Computed values

WAlO4 (C2/m), (110) surface, 9.7 Å film / PBEsol / calculated smallest direct gap 1.021 eV